Simulation summary

Q: What does DFT-HSE06 give for rhombohedral Ba$_2$CuZn (space group R3m, no. 160)?
A: The density of states within about 0.2 eV of the Fermi level is 0.761 states/eV per atom and the mean Fermi velocity is 4.233 10⁵ m/s.

Q: What does DFT-PBEsol give for orthorhombic V$_4$WFe (space group Cmmm, no. 65)?
A: The density of states within about 0.2 eV of the Fermi level is 0.542 states/eV per atom, the shear modulus (Hill average) is 107.7 GPa, the Young's modulus (Hill average) is 280.7 GPa, the Poisson's ratio (Hill average) is 0.303, the longitudinal speed of sound in a polycrystal is 6.305 km/s and the transverse speed of sound in a polycrystal is 3.351 km/s.

Task: estimate the DFT-PBEsol result for cubic Sr$_3$InO (space group Pm-3m, no. 221) (-2% (001) biaxial strain).
Answer: density of states within about 0.2 eV of the Fermi level 0.916 states/eV per atom, Drude plasma energy (mean over directions) 2.837 eV, Drude plasma energy (in the basal plane) 3.006 eV, Drude plasma energy (along c) 2.464 eV, resistivity times mean free path, ρλ (mean over directions) 22.42 10⁻¹⁶ Ω m² and resistivity times mean free path, ρλ (in the basal plane) 19.83 10⁻¹⁶ Ω m²

Q: What does MS-PBEl give for ZrSi2 (space group Cmcm) (at 6 GPa)?
A: The density of states within about 0.2 eV of the Fermi level is 0.201 states/eV per atom.

Task: estimate the r²SCAN+SOC result for tetragonal NbCd$_2$Ag (space group P4/mmm, no. 123).
Answer: density of states within about 0.2 eV of the Fermi level 0.532 states/eV per atom and mean Fermi velocity 5.559 10⁵ m/s

Task: estimate the DFT-PBEsol result for cubic Sc$_6$Sn$_2$O (space group Fm-3m, no. 225).
Answer: density of states within about 0.2 eV of the Fermi level 1.227 states/eV per atom, shear modulus (Hill average) 35.36 GPa, Young's modulus (Hill average) 93.51 GPa, elastic constant C11 116.9 GPa, elastic constant C12 72.96 GPa and elastic constant C44 48.69 GPa

Q: What does HSE12 give for tetragonal HfTaCd (space group P4/nmm, no. 129)?
A: The density of states within about 0.2 eV of the Fermi level is 0.399 states/eV per atom.

Q: What does r²SCAN+SOC give for trigonal SnCSi (space group P-3m1, no. 164)?
A: The density of states within about 0.2 eV of the Fermi level is 0.070 states/eV per atom.

Task: estimate the AM05+SOC result for Mo2ZrS3Te3 (space group P3m1) (on the lattice of Hf2ZrS3Te3).
Answer: density of states within about 0.2 eV of the Fermi level 0.815 states/eV per atom and largest spin moment on one atom 0.001 μB

Task: estimate the DFT-PBEsol result for rhombohedral MgSiN$_2$ (space group R-3m, no. 166) (in the MgCN$_2$ lattice).
Answer: density of states within about 0.2 eV of the Fermi level 0.078 states/eV per atom

Task: estimate the SOGGA result for orthorhombic ordered MnFeHf$_{0.5}$Zr$_{0.5}$Si$_2$ (space group C222, no. 21).
Answer: density of states within about 0.2 eV of the Fermi level 0.725 states/eV per atom, spin polarisation near the Fermi level -31.69 % and largest spin moment on one atom 2.288 μB

Task: estimate the DFT-PBEsol result for orthorhombic Ti$_4$N (space group Cmmm, no. 65).
Answer: density of states within about 0.2 eV of the Fermi level 0.709 states/eV per atom

Q: What does r²SCAN+SOC give for Ti3Zn2Si (space group P4/mmm)?
A: The density of states within about 0.2 eV of the Fermi level is 0.819 states/eV per atom.

Q: What does DFT-PBEsol give for In4BSb5 (space group R3m)?
A: The density of states within about 0.2 eV of the Fermi level is 0.103 states/eV per atom.

Q: What does r²SCAN-L give for CsCl-type NiMn (+1.6% strain along the [110] axis, no transverse cell relaxation)?
A: The density of states within about 0.2 eV of the Fermi level is 0.708 states/eV per atom, the mean Fermi velocity is 3.376 10⁵ m/s, the spin polarisation near the Fermi level is -54.90 %, the largest spin moment on one atom is 3.720 μB, the energy relative to the unstrained cell is 1.465 meV/atom and the uniaxial stress, positive in tension is 3.904 GPa.

Task: estimate the DFT-HSE06 result for tetragonal ZrIn$_2$Si (space group I4/mmm, no. 139).
Answer: density of states within about 0.2 eV of the Fermi level 0.426 states/eV per atom, mean Fermi velocity 5.944 10⁵ m/s, shear modulus (Hill average) 45.09 GPa, Young's modulus (Hill average) 117.1 GPa, elastic constant C11 166.6 GPa and elastic constant C12 102.8 GPa

Task: estimate the MS-B86bl result for tetragonal Ga$_2$SbSe (space group P4/mmm, no. 123).
Answer: density of states within about 0.2 eV of the Fermi level 0.331 states/eV per atom

Task: estimate the AM05 result for BaPtSn (space group P-6m2).
Answer: density of states within about 0.2 eV of the Fermi level 0.798 states/eV per atom and mean Fermi velocity 4.305 10⁵ m/s

Q: What does DFT-PBEsol give for monoclinic Hf$_5$Se (space group C2/m, no. 12) (in the Hf$_5$Te lattice)?
A: The density of states within about 0.2 eV of the Fermi level is 1.048 states/eV per atom.

Task: estimate the DFT-r2SCAN result for tetragonal Sc$_2$ZrIn (space group P4/mmm, no. 123) (-1% (001) biaxial strain).
Answer: density of states within about 0.2 eV of the Fermi level 0.863 states/eV per atom, mean Fermi velocity 3.107 10⁵ m/s, energy relative to the unstrained cell 1.221 meV/atom and mean in-plane stress, positive in tension -0.689 GPa

Task: estimate the DFT-r2SCAN result for rhombohedral Ga$_4$BP$_4$Sb (space group R3m, no. 160).
Answer: density of states within about 0.2 eV of the Fermi level 0.084 states/eV per atom

Task: estimate the r²SCAN+rVV10 result for hexagonal CoCu$_2$Sn$_2$ (space group P-6m2, no. 187).
Answer: density of states within about 0.2 eV of the Fermi level 0.352 states/eV per atom

Q: What does rev-vdW-DF2 give for rhombohedral Mg$_2$Pt$_3$As (space group R-3m, no. 166) (in the Mg$_2$Ni$_3$As lattice)?
A: The density of states within about 0.2 eV of the Fermi level is 0.294 states/eV per atom.

Q: What does WC give for rhombohedral PtAl$_4$ (space group R-3m, no. 166) (in the NiAl$_4$ lattice)?
A: The density of states within about 0.2 eV of the Fermi level is 0.353 states/eV per atom.